With HSE06 with spin-orbit coupling, we obtain for RbCuBr₂ (space group #15) (donors: 10, acceptors: 10, bias: 0.3) a calculated Eg^dir − Eg of 0.00 eV and an n-side electron DOS mass of 0.33 m₀.
Calculations on Sr2Sn (space group Pnma) (plane: (1 0 0), donors: 5, acceptors: 5, bias: 0.3, permittivity: 101.0) with HSE06 with spin-orbit coupling yield a calculated Eg^dir − Eg of 0.00 eV and an n-side electron DOS mass of 0.35 m₀.
Calculations on Bi₂Sb₂Te₃Se₃ (space group #160) (plane: (1 0 1), donors: 5, acceptors: 5, bias: 0.3, share: 40) with HSE06's form (at 40% exact exchange) with spin-orbit coupling yield a calculated Eg^dir − Eg of 0.00 eV and an n-side electron DOS mass of 0.26 m₀.
Calculations on AlSiP (space group #160) (plane: (1 0 1), donors: 5, acceptors: 5, bias: 2, permittivity: 27.4) with HSE06 with spin-orbit coupling yield a calculated Eg^dir − Eg of 0.84 eV and an n-side electron DOS mass of 1.63 m₀.